Calculated properties

According to DD-r2SCAN, an O-on-N antisite defect in sinoite (disilicon dinitride oxide) (net spin 1 μB at charge -2 and 0 μB at charge -3) (remark: one charge is never the lowest (negative U); such values missed their lab check) has a Franck–Condon shift d_FC in charge state -2, from the geometry of charge state -3 of 1.89 eV and a Franck–Condon shift d_FC in charge state -3, from the geometry of charge state -2 of 1.41 eV.
According to binary-encounter-Bethe (BEB) theory on G0W0 levels//ωB97X-D3(BJ), gaseous SiHF2I (name: difluoroiodosilane) (remark: not checked against measurements) has an electron-impact TICS at 12 eV of 0.428 Å², an electron-impact TICS at 15 eV of 1.60 Å², an electron-impact TICS at 20 eV of 3.66 Å², an electron-impact TICS at 30 eV of 6.83 Å², an electron-impact TICS at 50 eV of 9.30 Å² and an electron-impact TICS at 70 eV of 9.84 Å².
According to PBE0-D3(BJ)/SMD//B3LYP-D4, the aqueous reaction between HF and SiF3-C(SiH3)3 (a cluster analogue of SiC or SiCO) that breaks the Si–C linkage (3 further explicit waters, etchant at 1 mol/L, associative path) (remark: this method missed its lab check) has a Gibbs free energy barrier at 25 °C (largest rise from the reactants or any preceding minimum) of 133.4 kJ/mol and a decadic logarithm of the Eyring–Polanyi rate per bond in s⁻¹ at 25 °C with etchant at 1 mol dm⁻³ of -10.6.
At the r2SCAN on HSE06 geometries level, La on Hf's site next to Si on Hf's site in monoclinic HfO2 [P21/c] (charge 0, spin 1/2, about C1 symmetry, nucleus: O with 3 Hf at 2.05 to 2.12 Å, 2.68 Å from the atom with the most spin) (remark: a lower, rearranged state exists; in a test radical the isotropic part was over 25% off the all-electron value) shows a ¹⁷O isotropic hyperfine coupling constant of -6.13 MHz and an A_dip(¹⁷O) (A∥ = A_iso + 2A_dip) of -4.18 MHz.
At the rev-vdW-DF2 level, the band of the C-Si stretch of SiH3 bonded to C (mixed with the symmetric Si-C stretch of C bonded to four Si; one mode per cell) at the reacting site after the step Si2H6(g) → SiH3* + SiH3* (at the two atoms of one dimer (bare Si and bare C)) on otherwise H-terminated Si(001)-2×1 (2.4 nm² cell) (remark: the product may have lower forms) shows an average length of the stretching bonds of 1.891 Å.
At the PBEsol ΔSCF on r2SCAN+rVV10 geometries level, a Ti atom (bonded to 4 F, and to Ru of the surface) of intact adsorbed TiF4 on bare Ru(0001) (coverage 0.99 per nm²) (remark: not checked against measurements; less sure for a transition metal in a compound) shows a shift in Ti 2p3/2 core ionisation energy (binding energy plus adsorbate-free surface work function) relative to titanium attached to 4 F in TiF4 gas of -6.08 eV.
At the r2SCAN level, Ga on Si's site next to a vacancy of Si in 4H-SiC [P63mc] (on the hexagonal site of Si and the hexagonal site of Si, net spin 1 μB at charge 0 and 2 μB at charge -1, in a metastable form at charge -1) (remark: the same atoms are lower as another defect; may be a broken-symmetry spin state; the spin is unsure; the pair isn't bound at some charges) shows a configuration-coordinate difference ΔQ between the q = 0 and q = -1 equilibrium geometries of 0.69 amu^½ Å and a maximum atomic displacement between charge states 0 and -1 of 0.12 Å.
According to PBE0-D3(BJ)//ωB97X-D3(BJ), the gas-phase dissociative ionization e⁻ + Fe(cod) → Fe⁺ + cod + 2 e⁻ (cod: 1,5-cyclooctadiene) (remark: not checked against measurements; a ground state's spin is unsure) has an E_th (thermochemical, 0 K) of 8.74 eV.
According to RPBE//rev-vdW-DF2, C2H5/Mo(110) with 2.3 acac nm⁻² preadsorbed (1.75 nm² cell, acac: acetylacetonate) (remark: the same calculation in rev-vdW-DF2 missed its lab check on clean surfaces; the layer has a lower arrangement that the search missed) has a ΔE_form (ref. CH4(g) and H2(g)) of 1.96 eV.
At the RPBE on rescaled r2SCAN geometries level, an unsupported nanowire of diameter 2 nm with its axis along [110], made of WSi2 (tungsten silicide) [I4/mmm] (106 atoms per repeat, as W36Si70, 300 K, current along the wire) (remark: not checked against measurements) shows a conductance in the ballistic limit of 9.06 G₀, a Sharvin conductance per unit area of 0.220 ×10¹⁵ S/m², a ballistic conductance per unit area normalised by its bulk value of 1.66 and a σ/σ_bulk in the constant relaxation time approximation with τ = τ_bulk of 0.459.
At the r2SCAN ΔSCF on r2SCAN+rVV10 geometries level, an O atom (in C12H10Co2O6; bonded to C, and to Zr of the surface; O-C 1.15 Å, O-surface Zr 2.55 Å) of reacted dicobalt hexacarbonyl tert-butylacetylene (rearranged) on ZrO2(-111) (monoclinic, clean surface) (coverage 0.75 per nm²) (remark: its lab check passed, but had no case like this; other products may be lower) shows an initial-state contribution to the O 1s core-level shift relative to the substrate peak of 3.45 eV.
At the HSE06 level, the vacancy–F complex (Va(Y)–F(O)) in C-type yttrium(III) oxide (charge -1, spin 1/2, on the Y site with 6 O at a mean 2.28 Å, about C1 symmetry, nucleus: Y with 6 O at 2.21 to 2.37 Å, 2.28 Å from the atom with the most spin) (remark: this charge is never the stable one; the isotropic part lacks core polarization) shows a ⁸⁹Y isotropic hyperfine coupling constant of 7.60 MHz and an anisotropic ⁸⁹Y hyperfine parameter b (A∥ = a + 2b) of -0.16 MHz.
At the r2SCAN-D4//ωB97X-D3(BJ) level, the gas-phase dissociative electron attachment e⁻ + La(SiMe3)Cl2 → LaCl2 + SiMe3⁻ (remark: not checked against measurements) shows an E_th (thermochemical, 0 K) of 1.45 eV.
At the r2SCAN level, the recoil ejection of Pt from the surface of clean Pt(100) surface (kick along the outward normal to the Pt atom, which has 8 Pt-Pt bonds to the surface and is outermost, 1.23 nm² cell at 0 K) (remark: this method missed its lab check on differences between elements' cohesive energies) shows an unrelaxed removal energy of neutral Pt (all atoms fixed) of 6.57 eV.
At the r2SCAN+rVV10//rev-vdW-DF2 level, Ni(EtCp)2 adsorbed on Al/Ni-terminated NiAl(110) precovered with 11.0 H per nm² (1.64 nm² cell) (remark: the same calculation in rev-vdW-DF2 missed its lab check on clean surfaces) shows an adsorption energy (negative values indicate binding) of -0.90 eV and a change in adsorbate binding energy from the clean surface (positive = weakened, negative = strengthened) of 0.13 eV.
According to r2SCAN+rVV10 on rescaled r2SCAN geometries, B trapped at a vacancy of C in Mo2C [Pbcn] (remark: not checked against measurements) has a log10 of the vacancy concentration per host atom required to trap 50% of the B at 100 °C of -23.9, a log10 of the vacancy concentration per host atom required to trap 50% of the B at 400 °C of -13.5 and a log10 of the vacancy concentration per host atom required to trap 50% of the B at 800 °C of -8.6.
At the LAK on r2SCAN geometries level, Fd-3m Ge_(1−x)Mn_x with x = 1.56% (6.8×10²⁰ substitutional Mn atoms per cm³) (periodic array of neutral dopants, at the undoped r2SCAN lattice, no spin-orbit coupling, conduction band edge taken at L) (remark: not checked against measurements; its carriers are neither clearly free nor bound; the valence band edge is ill-defined) shows an average energy of the lowest minority-spin Mn d-like level in the conduction band referenced to the VBM of 1.54 eV, a bottom of the lowest minority-spin Mn d level in the conduction band, above the valence band edge of 1.06 eV, a top of the lowest manganese d level, minority spin, in the conduction band, above the valence band edge of 2.27 eV, an electron filling of the lowest spin-minority Mn d-derived level in the conduction band of 0.0 % and a Mn character of the lowest minority spin Mn d-derived conduction-band level of 44 %.
At the LAK on r2SCAN geometries level, an O atom (bonded to 1 In, 1 Ga and 2 Zn at 1.87 to 2.38 Å) in amorphous oxide with a metal composition of In:Ga:Zn = 1:3:2 (defect-free, quenched sample 6) (remark: such values missed their lab check; a learned potential made the glass) shows a ¹⁷O quadrupole coupling constant (C_Q) of 4.15 MHz.
At the G0W0@ωB97X-D3(BJ)//ωB97X-D3(BJ) level, gaseous IrH(chd) (name: (1,3-cyclohexadiene)hydridoiridium) (remark: not checked against measurements) shows a negative of the energy of occupied level 1 relative to vacuum, counted from the highest, degenerate levels grouped of 7.7 eV, a negative of the energy of occupied level 2 relative to vacuum, counted from the highest, degenerate levels grouped of 8.2 eV, a negative of the energy of occupied level 3 relative to vacuum, counted from the highest, degenerate levels grouped of 8.5 eV, a negative of the energy of occupied level 4 relative to vacuum, counted from the highest, degenerate levels grouped of 8.8 eV, a negative of the energy of occupied level 5 relative to vacuum, counted from the highest, degenerate levels grouped of 10.2 eV and a negative of the energy of occupied level 6 relative to vacuum, counted from the highest, degenerate levels grouped of 10.7 eV.
At the r2SCAN with semicore states level, an O atom (bonded to 2 Ga and 1 Zn at 1.84 to 2.03 Å) in a-GaZnO (Ga:Zn = 1:1) (defect-free, quenched sample 5) (remark: such values missed their lab check; a learned potential made the glass) shows a ¹⁷O quadrupole coupling constant (C_Q) of 4.34 MHz.
According to DD-PBE0 on HSE06 geometries, the P–Ge complex (P(Si)–Ge(Si)) in β-trisilicon tetranitride (charge 0, spin 1/2, about C1 symmetry, nucleus: N with 2 Si at 1.70 to 1.71 Å and 1 Ge at 1.86 Å, 1.86 Å from the atom with the most spin) (remark: this charge is never the stable one) has an a_iso(¹⁴N) of 15.4 MHz, a dipolar hyperfine coupling T of ¹⁴N (A∥ = A_iso + 2T) of 1.39 MHz, a ¹⁴N quadrupole coupling constant e²qQ/h of -2.49 MHz and a ∫(ρ↑ − ρ↓) dV over the atom's Voronoi cell of 0.030 electrons.
According to RPBE, a 2-atom Sn cluster on θ-TaN(0001) with a full layer of NH in the sites of the next N (unreacted with the surface) (remark: the same calculation in r2SCAN+rVV10 missed its lab check; an idealized termination) has a heaped or upright minus flat-lying energy difference of 0.05 eV.
At the r2SCAN level, O-site P in beta-gallia (on the O site with 3 Ga neighbours at a mean 1.91 Å, net spin 0 μB at charge +3 and 1 μB at charge +2, in a metastable form at charge +3) (remark: it has rearranged away from the named sites; one charge is never the lowest (negative U); the host also self-traps holes; from an extrapolated curve; such barriers missed their lab check, and real ones can be far lower) shows a Marcus barrier for hole capture in charge state +2 of 0.01 eV.
According to RPBE, diffusion of the Si vacancy along the coincidence interface of tetragonal MoSi2(110) with N-terminated wurtzite AlN(000-1) (matched at 4:9 surface cells, rotated by 0.1°, AlN strained by -2.8% and -3.1%) (remark: the same calculation in r2SCAN missed its lab check; an idealized interface) has an E_seg relative to the same defect in bulk MoSi2 (negative = bound) of -0.87 eV.